DFT results

| Crystal | System | Theory | Closest chromium–arsenic distance, charge state -2 [Å] | Distance of the Cr atom from the lattice site, charge -2 [Å] |
|---|---|---|---|---|
| CuAu-I Ga0.5Al0.5As | Cr(Ga) defect, ordered alloy | r2SCAN | 2.50 | 0.02 |